We ran PBE on the (11-20) facet of CdZnTe2 (R3m, rhombohedral) (6.6 Å film) (remark: doubtful: it includes the strain energy of another functional's geometry) and found that its surface energy is 0.3 J/m².

When InI (Cmcm) is calculated with PBE0@PBE, the theoretical lowest direct bandgap is 2.280 eV.

When Ru5Rh2 (C2/m) is calculated with r2SCAN+SOC (remark: doubtful: it includes the strain energy of another functional's geometry), the E_form is 0.1 eV/atom.

When the (100) surface of Te5Se (P2) (17.4 Å film) is calculated with PBE, the electron affinity is 4.6 eV.